Computed values

At the DFT (PBE) level, a (010)-oriented marcasite chromium diantimonide surface (3.4 Å film) (remark: not the ground state) shows a work function of 4.6 eV.

According to rVV10, a (100)-oriented orthorhombic ruthenium diboride surface (Pmmn) (4.3 Å film) has a work function of 5.1 eV.

According to DFT (PBE), the (10-10) surface of Al2Cu (P-3m1) (9.8 Å film) has a work function of 4.1 eV.

At the DFT (PBEsol) level, a (001)-oriented ε-FeSi-type nickel monosilicide surface (4.5 Å film) shows a work function of 4.8 eV. In the lab, NiSi (Pnma) shows a work function of 4.82 eV.

According to DFT (PBEsol), a (112̄0)-oriented rhombohedral TaTiC₂ surface (R3̄m) (6.2 Å film) has a work function of 4.1 eV.

According to WC, the (010) surface of Ti2TaMo3 (Cmmm) (6.9 Å film) has a work function of 4.4 eV.

According to DFT (PBE), a freestanding sheet of trigonal HfSTe (P3m1) (2 layers) (remark: doubtful) has a work function of 4.5 eV.

At the DFT-LDA level, a (110)-oriented cubic Ga₂RuLi surface (Fm3̄m) (10.7 Å film) shows a work function of 4.4 eV.